Calculated properties

formula & symmetry & method & result \\
\hline
Tl2Zn3TcF12 & R-3m & r²SCAN & effective valence band density of states (300 K) 2.1e+21 cm^-3; VB1–VB2 splitting in the spin channel of the VBM 0.00 eV; ΔE to VB top of opposite spin 0.04 eV \\
CaMnCuC & P4/nmm, no. 129 & r²SCAN & magnitude of the Mn quadrupole coupling constant 47.4 MHz; highest-frequency Mn NQR line 14.2 MHz; EFG Vzz (Cu) 6.19 ×10²¹ V/m²; electric field gradient asymmetry η at the copper nucleus 0.00; magnitude of the Cu quadrupole coupling constant 32.9 MHz; highest-frequency Cu NQR line 16.5 MHz \\